Formula, Case, Method, Remark, ΔE_vac relative to the adsorbate-free surface [eV]
amorphous SiO2 with a surface OH density of 4.1 nm⁻², "adsorbed product of the step O-SiH(NMe2)2* → O-SiH2(NMe2)* + MeN=CH2 (earlier: SiH(NMe2)3 binds at O-H and loses NMe2 as HNMe2), coverage 0.69 × 10¹⁴ cm⁻²", r2SCAN on r2SCAN+rVV10 geometries, "one small patch, and a learned potential made the glass; the surface is metastable, as it has a lower form; the product may have lower forms", -0.16
bare α-Al2O3(0001), "reacted SiMe2(NMe2)2 (split into C4H12NSi (on Al and O) and C2H6N (on Al)), coverage 0.73 per nm²", r2SCAN on r2SCAN+rVV10 geometries, other products may be lower, -0.26
"bare Si(100), with buckled dimers (p(2×2))", "reacted HBr (split into Br (on Si) and H (on Si)), coverage 0.85 per nm²", r2SCAN on r2SCAN+rVV10 geometries, other products may be lower, 0.06
hydroxylated (-111) face of monoclinic-phase HfO2 bearing 2.3 terminal and 2.3 bridging OH groups per square nanometer, "intact adsorbed (2,4-dimethylpentadienyl)(ethylcyclopentadienyl)ruthenium, coverage 0.76 × 10¹⁴ cm⁻²", r2SCAN on r2SCAN+rVV10 geometries, -, -0.77
β-Si3N4(0001) surface with 6.0 NH2 and 6.0 NH groups per nm², "adsorbed product of the step N-SiHCl2* + NH3 → N-SiHCl(NH2)* + HCl (earlier: SiHCl3 binds at N-H and loses Cl as HCl), coverage 0.67 × 10¹⁴ cm⁻²", r2SCAN on r2SCAN+rVV10 geometries, the product may have lower forms, 0.28
clean amorphous InGaZnO4, "reacted SiH(NMe2)3 (split into C6H18N3Si (on O and Zn) and H (on Ga)), coverage 0.86 × 10¹⁴ cm⁻²", r2SCAN on r2SCAN+rVV10 geometries, "one small patch, and a learned potential made the glass; other products may be lower", -1.31